Formula	Symmetry	Case	Theory	Remark	Ionisation energy [eV]
Cd2 Cl6 Ru1 (001)	C2/m, #12	-	r²SCAN+rVV10	-	5.68
In1 Sb1 Se3 (001)	P2_1/m, #11	-	r²SCAN+rVV10	-	5.41
BaO3	P-421m	(101) surface	r²SCAN+rVV10	-	3.91
PrScS3	Pnma	(121) surface	r²SCAN	4f levels left out	6.20
half-Heusler titanium cobalt antimonide (110)	-	spin-restricted	r²SCAN+rVV10	-	4.48
H2SiCO (001)	Pnma, #62	-	r²SCAN+rVV10	-	5.38
InAs3O9	P-1	(10-2) surface	r²SCAN	-	8.53
copper(I) selenide (001)	P-1, #2	-	r²SCAN	-	4.51